Simulation summary

At the PBE0-D3(BJ)//ωB97X-D3(BJ) level, the gas-phase dissociation Zr(NH2)2(NMe2) → Zr(NH2)2 + NMe2 (remark: not checked against measurements; a ground state's spin is unsure) shows a bond dissociation energy at 0 K of 3.95 eV.
According to rev-vdW-DF2//r2SCAN+rVV10, the reaction C2H2(g) → C2H2* (addition to dangling bonds; one C atom bonds to each site) at two top atoms that surface each other across a trough (bare Si and bare Si) on otherwise H-covered Si(110) (1.25 nm² cell) (remark: r2SCAN+rVV10 missed its lab check on barriers; its electronic state is in doubt) has an activation barrier (from the adsorbed state) of 0.05 eV and an overall barrier (largest rise from any state to a later one) of 0.05 eV.